First-principles data

Calculations on In3P2As(11-20) surface [P3m1, #156] (8.3 Å film) with PBE+D3 (remark: doubtful: it includes the strain energy of another functional's geometry) yield a γ_surf of 0.69 J m-2. Calculations on the (100) surface of AgCuAs2Te2 [Pmn21] (8.7 Å film) with rev-vdW-DF2 (remark: doubtful: it includes the strain energy of another functional's geometry) yield a γ_surf of 0.40 J m-2. With PW91, we obtain for B2 iron rhodium(1 1 0) surface [Pm-3m, #221] (10.5 Å film) (remark: doubtful: it includes the strain energy of another functional's geometry) a γ_surf of 1.85 J m-2. With PBEsol, we obtain for MgTiNi2Bi2(11-20) surface [R3m, #160] (4.3 Å film) a γ_surf of 1.11 J m-2. Calculations on ordered W0.5Mo0.5N(11-20) surface [P3m1, #156] (8.8 Å film) with SevenNet-l3i5 (machine-learned potential) yield a γ_surf of 1.22 J m-2. With LDA, we obtain for the (110) surface of chalcopyrite ZnGeP2 [I-42d] (3.9 Å film) a γ_surf of 0.83 J m-2. With PBEsol, we obtain for beta-mercury(1 0 1) surface (12.5 Å film) a γ_surf of 0.27 J m-2. Calculations on Al6As3SbP2(0 1 0) surface [Cm, #8] (6.0 Å film) with PBEsol yield a γ_surf of 0.93 J m-2. Calculations on ordered Zr0.5Ti0.5C(0 1 0) surface [Pmmn, #59] (6.8 Å film) with PBEsol (remark: doubtful: it includes the strain energy of another functional's geometry) yield a γ_surf of 1.78 J m-2. With PBEsol, we obtain for chromium tantalate(0 1 0) surface [Cmmm, #65] (9.8 Å film) a γ_surf of 0.69 J m-2. With PBEsol, we obtain for the (110) surface of LiLu2Pt [Fm-3m] (4.8 Å film) a γ_surf of 1.13 J m-2. Calculations on the (110) surface of MoNiSi [F-43m] (5.9 Å film) with PET-OMat-S (machine-learned potential) yield a γ_surf of 1.59 J m-2. With PBEsol, we obtain for cobalt(II) telluride(11-20) surface [P6_3/mmc, #194] (3.9 Å film) (remark: doubtful: it includes the strain energy of another functional's geometry) a γ_surf of 0.51 J m-2. With PBE, we obtain for ZrVSi(1 0 0) surface [P4/nmm, #129] (11.1 Å film) a γ_surf of 2.45 J m-2. Calculations on hexagonal close-packed palladium(0001) surface (6.8 Å film) with PBEsol yield a γ_surf of 1.61 J m-2. As measured, Pd (fcc, Fm-3m) has a mean surface energy of 2.1 J/m². With PBEsol, we obtain for the (001) surface of MnFe6 [C2/m] (7.2 Å film) (remark: doubtful) a γ_surf of 3.79 J m-2.